Simulation summary

compound, system, theory, remark, result
gaseous ZrCp(NMe2)2, name: (cyclopentadienyl)bis(dimethylamido)zirconium, G0W0@ωB97X-D3(BJ)//ωB97X-D3(BJ), not checked against measurements, "binding energy of occupied level 25, counted from the highest, with levels of like energy grouped 35.4 eV"
amorphous ternary oxide containing indium and zinc in a mole ratio of 1 to 2, "O atom (bonded to 1 In and 3 Zn; 3.62 Å from the defect) at an O vacancy holding one H (charge -1; as H on metal; the missing O was bonded to 2 In and 2 Zn; nearest metals In at 1.9 Å, Zn at 2.1 Å, Zn at 2.1 Å, In at 2.2 Å and Zn at 3.5 Å)", HSE06 on r2SCAN geometries, "such values missed their lab check; a learned potential made the glass; it may ionize in a larger cell; metals trap two of the electrons, and in HSE06 such forms are almost never as stable as charge +1", ¹⁷O quadrupole coupling C_Q (eQV_zz/h) 2.62 MHz